Calculated properties

Within r2SCAN meta-GGA, the (11-20) surface of MnFeNi (P3m1) (3.6 Å film) is found to have a density of states within about 0.2 eV of the Fermi level of 0.613 states/eV per atom, a spin polarisation near the Fermi level of -45.14 % and a largest spin moment on one atom of 3.795 μB.
A film with its surfaces parallel to the (11-20) planes of CHfW (thickness ≈ 8 Å, Ta substituted for the outermost Hf) was studied in vdW-DF-cx, where its work function equals 4.0 eV.